First-principles data

| crystal | space group | case | theory | lowest static frequency in the superlattice at 300 K by SCPH in a learned potential [cm⁻¹] | static frequency of the softest mode that doubles the cell at 300 K by SCPH in a learned potential [cm⁻¹] | anharmonicity σ, with zero-point motion, at 300 K by SCPH in a learned potential | vibrational free energy at 300 K by SCPH in a learned potential [meV per atom] | temperature from which it is stable by SCPH in a learned potential [K] | anharmonicity σ, without zero-point motion, at 300 K by SCPH in a learned potential |
|---|---|---|---|---|---|---|---|---|---|
| Na₄Sr(CN₂)₃ | Im-3m, No. 229 | temperature: 300 | PET-OMAD, anharmonic (SCPH), on a structure that the potential relaxed and DFT didn't | 55 | 64 | 0.27 | 43.7 | 0.0 | 0.34 |